Computed values

reaction AlH₂F(g) + e⁻ → AlHF⁻(g) + H(g); CCSD(T)//ωB97X-D3(BJ) (remark: not checked against measurements); thermochemical threshold energy at 0 K: 2.26 eV